Simulation summary

Ge(100)-2×1 surface saturated with H–Ge–Ge–OH dimers, all oriented the same way within a row, Cl atom (in BCl2; bonded to B; one of 2 alike) of the adsorbed product of the step O-H* + BCl3 → O-BCl2* + HCl, θ = 0.78 nm⁻² / HSE06 ΔSCF on r2SCAN+rVV10 geometries (remark: not checked against measurements; the product may have lower forms) / core-level Cl 2p3/2 binding-energy shift (relative to Cl bonded to B in gaseous BCl3) -2.12 eV
Ir(111)-(2×2) with 0.25 ML of O in fcc sites, Cl atom (in Cl5W; bonded to W, and to Ir of the surface; one of 2 alike) of reacted WCl6 (split into Cl5W (on Ir and O) and Cl (on Ir)), θ = 0.98 nm⁻² / r2SCAN ΔSCF on r2SCAN+rVV10 geometries (remark: not checked against measurements; other products may be lower) / core-level Cl 2p3/2 binding-energy shift (relative to Cl bonded to W in gaseous WCl6, after adding the adsorbate-free surface's work function) -1.79 eV / initial-state part of the Cl 2p3/2 shift (relative to Cl bonded to W in gaseous WCl6, after adding the adsorbate-free surface's work function) 0.39 eV / final-state (screening) part of the Cl 2p3/2 shift (relative to Cl bonded to W in gaseous WCl6, after adding the adsorbate-free surface's work function) -2.18 eV
NH2/NH3-terminated AlN(0001) (3:1, one adsorbate on each top Al atom), Cl atom (bonded to Al; accepting an H bond from N; one of 3 alike) of intact adsorbed AlCl3, θ = 1.00 nm⁻² / PBEsol ΔSCF on r2SCAN+rVV10 geometries (remark: not checked against measurements; the slab has an unscreened polarization field) / core-level Cl 2p3/2 binding-energy shift (relative to Cl bonded to Al in gaseous AlCl3) -4.96 eV
amorphous Al2O3 bearing 7.2 OH groups per square nanometer, Cl atom (bonded to Si; one of 2 alike) of intact adsorbed SiHCl3, θ = 0.90 nm⁻² / HSE06 ΔSCF on r2SCAN+rVV10 geometries (remark: not checked against measurements; one small patch, and a learned potential made the glass; the surface is metastable, as it has a lower form; at best metastable, as a reacted form is lower; a bond of the surface opens) / core-level Cl 2p3/2 binding-energy shift (relative to Cl bonded to Si in gaseous SiHCl3) -1.76 eV
clean RuAl(110) surface, Cl atom (bonded to Mo) of intact adsorbed MoCl5, θ = 1.00 nm⁻² / RPBE ΔSCF on r2SCAN+rVV10 geometries (remark: not checked against measurements; at best metastable, as a reacted form is lower; a charge-transfer final state, so the main line may lie higher) / core-level Cl 2p3/2 binding-energy shift (relative to Cl bonded to H in gaseous HCl, after adding the adsorbate-free surface's work function) -5.68 eV
clean NiAl(110) surface, Cl atom (bonded to Al and 2 Ni of the surface) of reacted GeCl4 (split into Cl3Ge (on Al and Ni) and Cl (on Al and Ni)), θ = 1.08 nm⁻² / PBEsol ΔSCF on r2SCAN+rVV10 geometries (remark: not checked against measurements; other products may be lower) / core-level Cl 2p3/2 binding-energy shift (relative to Cl bonded to Ge in gaseous GeCl4, after adding the adsorbate-free surface's work function) -2.74 eV
dimerized Si(100) (2×1) with a monolayer of F, one on each dimer atom, Cl atom (bonded to Si of the surface) of reacted SiHCl3 (split into Cl2FHSi (with F from the slab, with no bond to the surface) and Cl (on Si)), θ = 0.85 nm⁻² / HSE06 ΔSCF on r2SCAN+rVV10 geometries (remark: not checked against measurements; other products may be lower) / core-level Cl 2p3/2 binding-energy shift (relative to Cl bonded to Si in gaseous SiHCl3) -1.49 eV
pristine W(110), Cl atom (in Cl3MoO; bonded to Mo, and to W of the surface) of the adsorbed product of the step MoOCl4 → MoOCl3* + Cl*, θ = 0.88 nm⁻² / PBEsol ΔSCF on r2SCAN+rVV10 geometries (remark: not checked against measurements; not fully relaxed in its magnetic state; the product may have lower forms) / core-level Cl 2p3/2 binding-energy shift (relative to Cl bonded to Mo in gaseous MoOCl4, after adding the adsorbate-free surface's work function) -2.13 eV
clean Si-Co-Si trilayer-terminated CoSi2(111), Cl atom (in Cl3Ge; bonded to Ge, and to Si of the surface) of reacted GeCl4 (split into Cl3Ge (on Co and Si) and Cl (on Co and Si)), θ = 0.91 nm⁻² / r2SCAN ΔSCF on r2SCAN+rVV10 geometries (remark: not checked against measurements; other products may be lower) / core-level Cl 2p3/2 binding-energy shift (relative to Cl bonded to Ge in gaseous GeCl4, after adding the adsorbate-free surface's work function) -2.73 eV / initial-state part of the Cl 2p3/2 shift (relative to Cl bonded to Ge in gaseous GeCl4, after adding the adsorbate-free surface's work function) 0.11 eV / final-state (screening) part of the Cl 2p3/2 shift (relative to Cl bonded to Ge in gaseous GeCl4, after adding the adsorbate-free surface's work function) -2.84 eV
bare amorphous InGaZnO4, Cl atom (bonded to In) of intact adsorbed InCl3, coverage 0.86 per nm² / HSE06 ΔSCF on r2SCAN+rVV10 geometries (remark: not checked against measurements; one small patch, and a learned potential made the glass) / core-level Cl 2p3/2 binding-energy shift (relative to Cl bonded to In in gaseous InCl3) -1.72 eV
O/TiN(111) (1 ML in bulk-continuation N sites, 1/3 of the O present as OH), Cl atom (bonded to Mo; one of 2 alike) of intact adsorbed MoOCl4, θ = 1.08 nm⁻² / RPBE ΔSCF on r2SCAN+rVV10 geometries (remark: not checked against measurements; an idealized termination; a bond of the surface opens; a charge-transfer final state, so the main line may lie higher) / core-level Cl 2p3/2 binding-energy shift (relative to Cl bonded to Mo in gaseous MoOCl4, after adding the adsorbate-free surface's work function) -4.19 eV
silanol-terminated SiO2 (α-cristobalite, (101) face) with 4.9 single ≡Si–OH sites per nm², Cl atom (in C4H9Cl2HfO; bonded to Hf; one of 2 alike) of the adsorbed product of the step O-HfCl3* + tBuOH → O-HfCl2(OtBu)* + HCl (earlier: HfCl4 binds at O-H and loses Cl as HCl), θ = 0.61 nm⁻² / HSE06 ΔSCF on r2SCAN+rVV10 geometries (remark: not checked against measurements; the product may have lower forms) / core-level Cl 2p3/2 binding-energy shift (relative to Cl bonded to Hf in gaseous HfCl4) -1.74 eV
(0001) face of ruthenium with 25% of its hcp hollows filled by oxygen in a 2×2 superstructure, Cl atom (bonded to 3 Ru of the surface) of reacted HCl (split into Cl (on Ru) and H (on Ru)), θ = 0.99 nm⁻² / PBEsol ΔSCF on r2SCAN+rVV10 geometries (remark: not checked against measurements; other products may be lower) / core-level Cl 2p3/2 binding-energy shift (relative to Cl bonded to H in gaseous HCl, after adding the adsorbate-free surface's work function) -3.43 eV
clean m-HfO2(-111), Cl atom (bonded to Hf of the surface) of reacted HCl (split into Cl (on Hf) and H (on O)), θ = 0.76 nm⁻² / HSE06 ΔSCF on r2SCAN+rVV10 geometries (remark: not checked against measurements; other products may be lower) / core-level Cl 2p3/2 binding-energy shift (relative to Cl bonded to H in gaseous HCl) -3.99 eV
pristine Cu(111), Cl atom (in ClSn; bonded to Sn, and to 2 Cu of the surface) of reacted SnCl4 (split into Cl2Sn (on Cu) and 2 × Cl (on Cu)), θ = 1.14 nm⁻² / r2SCAN ΔSCF on r2SCAN+rVV10 geometries (remark: not checked against measurements; other products may be lower) / core-level Cl 2p3/2 binding-energy shift (relative to Cl bonded to Sn in gaseous SnCl4, after adding the adsorbate-free surface's work function) -3.15 eV / initial-state part of the Cl 2p3/2 shift (relative to Cl bonded to Sn in gaseous SnCl4, after adding the adsorbate-free surface's work function) -0.15 eV / final-state (screening) part of the Cl 2p3/2 shift (relative to Cl bonded to Sn in gaseous SnCl4, after adding the adsorbate-free surface's work function) -3.00 eV
Si0.5Ge0.5(100)-(2×1) slab whose dimer atoms each carry one H, Cl atom (bonded to Hf; one of 4 alike) of intact adsorbed HfCl4, θ = 0.82 nm⁻² / r2SCAN ΔSCF on r2SCAN+rVV10 geometries (remark: not checked against measurements; one random arrangement of the alloy) / core-level Cl 2p3/2 binding-energy shift (relative to Cl bonded to Hf in gaseous HfCl4) -1.83 eV / initial-state part of the Cl 2p3/2 shift (relative to Cl bonded to Hf in gaseous HfCl4) -0.49 eV / final-state (screening) part of the Cl 2p3/2 shift (relative to Cl bonded to Hf in gaseous HfCl4) -1.34 eV
pristine C54 TiSi2(001), Cl atom (bonded to Hf) of intact adsorbed HfCl4, θ = 0.64 nm⁻² / r2SCAN ΔSCF on r2SCAN+rVV10 geometries (remark: not checked against measurements; the thin slab distorts; the surface is metastable, as it has a lower form; partly dissociated, with a bond stretched by over 18%) / core-level Cl 2p3/2 binding-energy shift (relative to Cl bonded to Hf in gaseous HfCl4, after adding the adsorbate-free surface's work function) -3.96 eV / initial-state part of the Cl 2p3/2 shift (relative to Cl bonded to Hf in gaseous HfCl4, after adding the adsorbate-free surface's work function) -1.91 eV / final-state (screening) part of the Cl 2p3/2 shift (relative to Cl bonded to Hf in gaseous HfCl4, after adding the adsorbate-free surface's work function) -2.05 eV
clean anatase TiO2(101), Cl atom (in Cl2Hf; bonded to Hf, and to Ti of the surface) of the adsorbed product of the step HfCl3* → HfCl2* + Cl* (earlier: HfCl4 dissociates at its bond to Cl), θ = 0.86 nm⁻² / r2SCAN ΔSCF on r2SCAN+rVV10 geometries (remark: not checked against measurements; the product may have lower forms) / core-level Cl 2p3/2 binding-energy shift (relative to Cl bonded to Hf in gaseous HfCl4) -1.88 eV / initial-state part of the Cl 2p3/2 shift (relative to Cl bonded to Hf in gaseous HfCl4) -0.42 eV / final-state (screening) part of the Cl 2p3/2 shift (relative to Cl bonded to Hf in gaseous HfCl4) -1.46 eV
pristine Co(0001), Cl atom (bonded to 3 Co of the surface; one of 2 alike) of the adsorbed product of the step MoO2Cl* → MoO2* + Cl* (earlier: MoO2Cl2 dissociates at its bond to Cl), θ = 1.19 nm⁻² / r2SCAN ΔSCF on r2SCAN+rVV10 geometries (remark: not checked against measurements; the product may have lower forms) / core-level Cl 2p3/2 binding-energy shift (relative to Cl bonded to Mo in gaseous MoO2Cl2, after adding the adsorbate-free surface's work function) -2.93 eV / initial-state part of the Cl 2p3/2 shift (relative to Cl bonded to Mo in gaseous MoO2Cl2, after adding the adsorbate-free surface's work function) -0.08 eV / final-state (screening) part of the Cl 2p3/2 shift (relative to Cl bonded to Mo in gaseous MoO2Cl2, after adding the adsorbate-free surface's work function) -2.85 eV
bare Rh(111), Cl atom (bonded to Al, and to Rh of the surface) of intact adsorbed AlMeCl2, coverage 1.01 per nm² / r2SCAN ΔSCF on r2SCAN+rVV10 geometries (remark: not checked against measurements) / core-level Cl 2p3/2 binding-energy shift (relative to Cl bonded to Al in gaseous AlMeCl2, after adding the adsorbate-free surface's work function) -2.20 eV / initial-state part of the Cl 2p3/2 shift (relative to Cl bonded to Al in gaseous AlMeCl2, after adding the adsorbate-free surface's work function) 0.80 eV / final-state (screening) part of the Cl 2p3/2 shift (relative to Cl bonded to Al in gaseous AlMeCl2, after adding the adsorbate-free surface's work function) -3.00 eV
O(2×1)/Mo(110) with threefold-hollow adsorption at θ_O = 0.5, Cl atom (in Cl3Si; bonded to Si; one of 3 alike) of reacted SiCl4 (split into Cl3Si (on O) and Cl (on Mo)), θ = 0.89 nm⁻² / PBEsol ΔSCF on r2SCAN+rVV10 geometries (remark: not checked against measurements; other products may be lower) / core-level Cl 2p3/2 binding-energy shift (relative to Cl bonded to Si in gaseous SiCl4, after adding the adsorbate-free surface's work function) -1.33 eV